DFT results

Sc₂(CN₂)₃ [R3̄c] by DFT (r2SCAN) => theoretical Eg (direct) 3.73 eV
Lu₃Au₃Sb₄ [I4̄3d] by hybrid DFT (HSE06) => theoretical Eg (direct) 1.17 eV, theoretical density 11.33 g/cm3, energy relative to competing phases -58 meV/atom